According to PBEsol, MoIr3 (space group P63/mmc) (+2.4% biaxial strain in the (11-20) plane) has a density of states within about 0.2 eV of the Fermi energy of 0.627 states/eV per atom, an energy difference ΔE with respect to the unstrained lattice of 37.28 meV per atom and a ⟨σ$_∥$⟩ (tension positive) of 16.90 GPa. At the PBEsol level, LaIrH$_6$ (space group R-3m) (biaxial ε$_∥$ = -1.2%, (11-20) plane) shows a lowest zone-center optical phonon frequency (negative if imaginary) of 76.75 cm-1, an average ε$_∞$ of 7.506 and a polarization-averaged long-wavelength refractive index of 2.740. At the HSE06+D3 level, Zn$_2$SCl$_2$ (space group P-3m1) shows a lattice parameter a of 3.562 Å, a lattice constant c of 8.816 Å, a theoretical density of 4.006 g/cc and a mean distance to the closest neighbouring atom of 2.477 Å. According to MS0, Na$_2$PdH$_6$ (space group Fm-3m) has a calculated VBM–CBM gap of 3.58 eV. At the HSE06 level, LaYSbSe (space group P2/m) shows a compression modulus of 67 GPa. According to PBEsol, MgHgSi$_2$As$_4$ (space group I-4) (remark: doubtful) has an average ε$_∞$ of 13.85 and a polarization-averaged long-wavelength refractive index of 3.721. According to PET-OMat-S (machine-learned potential), In$_3$Ga$_3$P$_5$As (space group P3m1) has a shear modulus (VRH average) of 35.38 GPa, a VRH Young's modulus of 89.24 GPa, a C$_{11}$ of 112.7 GPa, a C$_{12}$ of 37.35 GPa, a C$_{13}$ of 32.35 GPa and a C$_{33}$ of 132.2 GPa. According to LDA, NbRuMo$_2$ (space group Imm2) has a density of states within about 0.2 eV of the Fermi energy of 0.999 states/eV per atom and an average Fermi velocity of 3.745 10⁵ m/s. At the PET-OMat-S (machine-learned potential) level, Ba$_2$AlNi$_3$Ge$_4$ (space group C222) shows an E$_f$ of -0.42 eV per atom. At the LDA level, W$_2$O$_2$Cl$_3$F$_3$ (space group Pm) shows a density of states within about 0.4 eV of the Fermi energy of 0.618 states/eV per atom. According to HSE06, Cs3RbI4 (space group Cmmm) has a calculated smallest valence-to-conduction band gap at the same k-point of 4.848 eV. According to LDA, MgInAlTe$_4$ (space group I-4) has a calculated VBM–CBM gap of 1.38 eV. At the rVV10 level, SnSc$_4$Te$_7$ (space group P-3m1) (remark: doubtful: the gap is so narrow that the bands may be inverted) shows an electron band mass of 0.76 m₀. At the PBEsol level, AgSeF$_6$ (space group Fm-3m) shows a ν$_H$ of 0.379. According to PBEsol, Sr3Lu2Ag2O5Se2 (space group I4/mmm) (on the lattice of Sr3Sc2Ag2O5Se2) (remark: doubtful) has an average ε$_∞$ of 6.055 and a polarization-averaged long-wavelength refractive index of 2.461. According to LDA, YSeF (space group P63mc) has an E$_f$ of -2.93 eV per atom.